Calculated properties

* low-density amorphous InGaZnO4 (5.53 g/cm³), Zn atom (with a share of the trapped electrons; neighbours O at 1.96 and 2.01 Å; nearest metal Ga at 2.51 Å; 1.53 Å from the defect) at an O vacancy (charge 0; the missing O was bonded to 1 In, 2 Ga and 1 Zn; nearest metals Zn at 1.5 Å, Ga at 1.7 Å, Ga at 2.3 Å, In at 2.4 Å and Ga at 3.7 Å): HSE06 ΔSCF on r²SCAN geometries (remark: not checked against measurements; a learned potential made the glass) Zn 2p core-level binding energy shift relative to the Zn average in the defect-free film 0.18 eV